The (001) surface of Ca8Y [I4/mmm] (5.4 Å film) was studied in DFT (r2SCAN) (remark: doubtful), where its average DOS within approximately ±0.2 eV of the Fermi level equals 1.366 states/eV per atom.

Within DFT-PBEsol, the (110) surface of ErAg2In [Fm-3m, no. 225] (4.9 Å thick) is found to have an average DOS within approximately ±0.2 eV of the Fermi level of 2.187 states/eV per atom, a spin polarization P close to the Fermi level of -79.14 % and a maximum local spin moment of 2.350 μB.

SrPd2Ga [P6_3/mmc, no. 194] was studied in hybrid DFT (HSE06), where its average DOS within approximately ±0.2 eV of the Fermi level equals 0.390 states/eV per atom.

The (11-20) surface of TiV2C2 [R-3m, no. 166] (5.9 Å thick) was studied in hybrid DFT (HSE06), where its average DOS within approximately ±0.2 eV of the Fermi level equals 0.320 states/eV per atom.

The (001) surface of Ta6W5Al [Immm] (13.6 Å film) was studied in r2SCAN+rVV10, where its average DOS within approximately ±0.2 eV of the Fermi level equals 0.696 states/eV per atom.

Within hybrid DFT (HSE06), the (10-10) surface of Zr3IrNi2Zn3 [P-62m] (12.2 Å film) is found to have an average DOS within approximately ±0.2 eV of the Fermi level of 0.500 states/eV per atom.

Within HISS, the (100) surface of LaRhNiGa2 [P4/nmm, no. 129] (8.5 Å thick) is found to have an average DOS within approximately ±0.2 eV of the Fermi level of 0.517 states/eV per atom.

Within HSE12s, the (110) surface of Ta8Ir [I4/mmm, no. 139] (20.5 Å thick) is found to have an average DOS within approximately ±0.2 eV of the Fermi level of 0.782 states/eV per atom.

Within TASK, the (0001) surface of D019 Co3Pt [P63/mmc] (4.1 Å film) is found to have an average DOS within approximately ±0.2 eV of the Fermi level of 0.755 states/eV per atom, a spin polarization P close to the Fermi level of -71.36 % and a maximum local spin moment of 2.159 μB.

Within DFT-PBEsol, the (110) surface of Sc2RuPd [P4/mmm, no. 123] (4.6 Å thick) is found to have an average DOS within approximately ±0.2 eV of the Fermi level of 0.535 states/eV per atom.

Within optB88-vdW, HfAgCuIn [F-43m, no. 216] is found to have an average DOS within approximately ±0.2 eV of the Fermi level of 0.343 states/eV per atom and an average Fermi velocity of 7.141 10⁵ m/s.

Within DFT-PBEsol, RhPd8 [I4/mmm, no. 139] is found to have an average DOS within approximately ±0.2 eV of the Fermi level of 2.136 states/eV per atom, a polycrystalline shear modulus in the Voigt-Reuss-Hill approximation of 62.76 GPa, a VRH-averaged elastic modulus E of 171.5 GPa, a second-order elastic constant C11 of 313.5 GPa, a second-order elastic constant C12 of 140.4 GPa and a second-order elastic constant C13 of 187.6 GPa.

Within WC, the (001) surface of CaGa2Al [Pnma] (11.2 Å film) is found to have an average DOS within approximately ±0.2 eV of the Fermi level of 0.328 states/eV per atom.

Within DFT (r2SCAN), the (10-11) surface of RuIr3 [P6_3/mmc, no. 194] (9.6 Å thick) is found to have an average DOS within approximately ±0.2 eV of the Fermi level of 1.125 states/eV per atom.

Within DFT-PBEsol, a slab cut parallel to the (100) plane of CaAu2In2 (~9 Å thick, indexed on the ordered crystal's axes, outermost In replaced by Si) is found to have an average DOS within approximately ±0.2 eV of the Fermi level of 0.537 states/eV per atom.

The (11-20) surface of TiAlN2 [R-3m, no. 166] (8.7 Å thick) was studied in TM, where its average DOS within approximately ±0.2 eV of the Fermi level equals 0.442 states/eV per atom.

The (101) surface of LuAg4 [I4/m] (10.5 Å film) was studied in DFT-PBEsol (remark: doubtful), where its average DOS within approximately ±0.2 eV of the Fermi level equals 0.480 states/eV per atom.

Within hybrid DFT (HSE06), the (10-10) surface of Ta2Co3Sn [P6_3/mmc, no. 194] (12.9 Å thick) is found to have an average DOS within approximately ±0.2 eV of the Fermi level of 0.620 states/eV per atom.

A two-dimensional crystal of Ta3WSe8 [Cm, no. 8] (layer count 1) was studied in HSE06+D3(BJ), where its average DOS within approximately ±0.2 eV of the Fermi level equals 0.325 states/eV per atom.

RhNi4 [I4/m, no. 87] was studied in DFT-PBEsol, where its average DOS within approximately ±0.2 eV of the Fermi level equals 1.402 states/eV per atom, its spin polarization P close to the Fermi level equals -51.17 %, its polycrystalline shear modulus in the Voigt-Reuss-Hill approximation equals 109.4 GPa, its VRH-averaged elastic modulus E equals 284.3 GPa, its second-order elastic constant C11 equals 356.4 GPa and its second-order elastic constant C12 equals 161.1 GPa.

Within DFT (r2SCAN), the (100) surface of MgLa2Y [I-4m2, no. 119] (7.4 Å thick) is found to have an average DOS within approximately ±0.2 eV of the Fermi level of 1.349 states/eV per atom.

The (10-10) surface of HfRuGa [P-62m, no. 189] (12.1 Å thick) was studied in AM05, where its average DOS within approximately ±0.2 eV of the Fermi level equals 0.624 states/eV per atom.

The (10-11) surface of PdCu2Sn4 [R-3m] (11.0 Å film) was studied in DFT-PBEsol, where its average DOS within approximately ±0.2 eV of the Fermi level equals 0.422 states/eV per atom.

The (001) surface of TiTaSb [I4/mmm, no. 139] (21.4 Å thick) was studied in DFT-PBEsol, where its average DOS within approximately ±0.2 eV of the Fermi level equals 0.762 states/eV per atom.